Simulation summary

PBEsol ΔSCF on r2SCAN+rVV10 geometries run on bare (110)-oriented tungsten surface, surface W atom (bonded to 2 H and 10 W; level with the adsorbate-free surface's top heavy atom) beside reacted H2Se (split into Se (on W) and 2 × H (on W)), θ = 0.88 nm⁻² (remark: its lab check passed, but had no case like this; other products may be lower) finished: core-level W 4f7/2 binding energy (from the Fermi level, calibrated to one measured line) = 31.27 eV, core-level W 4f7/2 binding-energy shift (relative to the substrate's own line) = -0.12 eV